Calculations on bis(2,4-dimethylpentadienyl)ruthenium adsorbed on a full inhibitor layer of (dimethylamino)trimethylsilane (bound by SiMe3(NMe2) + H* → SiC3H9* + C2H7N; 2.8 per nm²) on amorphous SiO₂ film surface with an areal OH density of 4.1/nm² (1.45 nm² surface unit cell, gas-phase pressure of 10 Pa) with transition-state theory on optB88-vdW//r2SCAN+rVV10 (remark: not checked against measurements; one patch of a glass that a learned potential made; the slab has a lower form; with estimated vibrations) yield a log10 of the equilibrium fractional coverage by the intact molecule, ignoring reactions (250 °C) of -7.8.